Sc2Se2Te, sheet by DFT (r2SCAN) → E_vac − E_CBM 4.58 eV
Al4N3Cl3, isolated sheet by DFT (LDA) (remark: doubtful) → E_vac − E_CBM 3.45 eV
MoS3, sheet, -0.75% uniaxial strain along a shortest lattice vector by hybrid DFT (HSE06) (remark: doubtful: the cells may differ in a second way, such as a distortion that only some of them made, so their differences needn't come from the stated change) → E_vac − E_CBM 5.12 eV
ordered InSe0.5S0.5, isolated sheet by PBEsol+D3(BJ)-ATM+SOC (remark: doubtful) → E_vac − E_CBM 4.43 eV